Na2CrSiO4(CO3) (P21/m) by r²SCAN+U → average electron effective mass 5.00 m_e
Cl5 K2 P1 (I4mm) by r²SCAN+rVV10 → average electron effective mass 0.69 m_e